* NH2/NH-terminated amorphous Si3N4 (4.3 NH2/nm², 4.3 NH/nm²), bis(acetylacetonato)dioxomolybdenum adsorbed on a full inhibitor layer of acetylacetone (enol) (bound by Hacac + NH2* → C5H7O2* + NH3; 3.4 per nm²), less one molecule per cell,, 1.16 nm² supercell: r2SCAN+rVV10 (remark: crowded by its periodic images; one patch of a glass that a learned potential made; the slab has a lower form) shortest distance from the molecule's O to the surface's H 2.24 Å, height of the precursor's Mo above the undisturbed layer's top heavy atom 0.7 Å, net Bader charge of the adsorbed molecule -0.01 e